DFT results

r2SCAN+SOC gives Au6Cu7 (R-3m) a density of states within about 0.4 eV of the Fermi level of 0.304 states/eV per atom.
DFT-PBEsol predicts that Si incorporated on the Ga sublattice in MgGa3 (Pm-3m) (on 1 of 24 sublattice sites) has a density of states within about 0.4 eV of the Fermi level of 0.393 states/eV per atom.